First-principles data

Formula; Space group; Case; Functional; Remark; Surface energy [J/m2]; experiment
monoclinic magnesium zinc oxide MgZnO2 (010); Cm, monoclinic; film thickness 6.6 Å; GGA-PBE; -; 1.11; -
orthorhombic Ir-Cu-Al compound IrCu2Al3 (010); Cmmm, orthorhombic; film thickness 12.5 Å; PET-OMat-S (machine-learned potential); -; 1.11; -
rhombohedral titanium aluminum carbide TiAlC2 (10-10); R-3m, rhombohedral; film thickness 5.3 Å; GGA-PBE; -; 2.11; -
Pb2SnS2Se; P3m1; (11-20) surface, 6.4 Å film; GGA-PBE; -; 0.37; -
cubic Ag (110); Fm-3m, cubic; film thickness 4.4 Å; PET-OMAD-S (machine-learned potential); -; 1.26; Ag (Fm-3m): mean surface energy = 1.14 J/m²
hexagonal Ni2AsI (11-20); P-6m2, hexagonal; film thickness 5.6 Å; LDA; -; 0.77; -
orthorhombic Zn2SiO4 (010); Pbam, orthorhombic; film thickness 9.4 Å; LDA; doubtful: it includes the strain energy of another functional's geometry; 1.51; -
monoclinic zirconium oxide ZrO2 (100); C2/m, monoclinic; film thickness 6.3 Å; revPBE; doubtful: it includes the strain energy of another functional's geometry; 0.47; ZrO2 (monoclinic, P21/c): mean surface energy = 1.9 J/m² (surface enthalpy, derived from calorimetric data)
rhombohedral MgSnSSe (11-20); R3m, rhombohedral; film thickness 3.9 Å; LDA; -; 0.33; -
CdZnSe2; R3m; (11-20) surface, 4.2 Å film; r²SCAN; doubtful: it includes the strain energy of another functional's geometry; 0.29; -
HfTiO4; I-4m2; (100) surface, 5.9 Å film; PET-OMat-S (machine-learned potential); -; 0.76; -
cubic cesium platinum iodide Cs2PtI6 (111); Fm-3m, cubic; film thickness 13.0 Å; GGA-PBE; doubtful: it includes the strain energy of another functional's geometry; 0.05; -
orthorhombic Mn-Fe-Co compound MnFe2Co2 (001); Immm, orthorhombic; film thickness 18.4 Å; MEAM (force field); -; 2.23; -
trigonal Ni-Cu-Al compound NiCuAl3 (11-20); P-3m1, trigonal; film thickness 8.1 Å; LDA; doubtful: it includes the strain energy of another functional's geometry; 1.64; -
ThCr2Si2-type SrCo2P2 (101); -; film thickness 3.5 Å; WC; doubtful: it includes the strain energy of another functional's geometry; 1.54; -
monoclinic ruthenium nickel silicide RuNiSi2 (001); P2_1, monoclinic; film thickness 4.6 Å; PET-OMat-S+D3(BJ) (machine-learned potential); -; 2.53; -
hexagonal titanium molybdenum nitride TiMoN2 (11-20); P-6m2, hexagonal; film thickness 7.2 Å; GGA-PBE; -; 2.02; -
orthorhombic niobium molybdenum palladium silicide NbMoPd2Si2 (100); Pmn2_1, orthorhombic; film thickness 5.6 Å; GGA-PBE; -; 2.14; -
MgZnSe2; R3m; (11-20) surface, 4.1 Å film; LDA; doubtful: it includes the strain energy of another functional's geometry; 0.44; -
LaSi2NbO8; I-4m2; (100) surface, 10.3 Å film; GGA-PBEsol; -; 0.45; -
B6P; R-3m; (10-11) surface, 9.5 Å film; optB88-vdW; doubtful: it includes the strain energy of another functional's geometry; 3.44; -
orthorhombic Pb2SnSe2Te (100); Imm2, orthorhombic; film thickness 8.7 Å; GGA-PBE; doubtful: it includes the strain energy of another functional's geometry; 0.18; -
TiAlAs; Fdd2; (010) surface, 4.4 Å film; GGA-PBE; -; 1.33; -
trigonal Hg2SSe (11-20); P3m1, trigonal; film thickness 8.7 Å; PET-OMat-S (machine-learned potential); -; 0.09; -
tetragonal AuPS4 (100); I-4, tetragonal; film thickness 6.6 Å; GGA-PBE; -; -0.25; -
orthorhombic tantalum tungsten nitride TaWN2 (100); Imm2, orthorhombic; film thickness 8.7 Å; r²SCAN; -; 2.42; -
orthorhombic silver copper sulfide AgCuS (010); Cmcm, orthorhombic; film thickness 10.1 Å; GGA-PBEsol; -; 0.42; -
hexagonal Ag-Al compound AgAl (11-20); P-6m2, hexagonal; film thickness 7.3 Å; PET-MAD-S 1.6 (machine-learned potential); -; 1.03; -
HfTaB2; P4/mmm; (110) surface, 7.0 Å film; r²SCAN; -; 2.34; -
orthorhombic GeSiO4 (010); Cmmm, orthorhombic; film thickness 6.1 Å; GGA-PBE; doubtful: it includes the strain energy of another functional's geometry; 0.74; -
monoclinic indium gallium aluminum nitride In4GaAlN6 (010); Cm, monoclinic; film thickness 5.1 Å; r²SCAN; -; 1.74; -
RhCuAl4; I422; (100) surface, 6.0 Å film; GGA-PBE; -; 1.48; -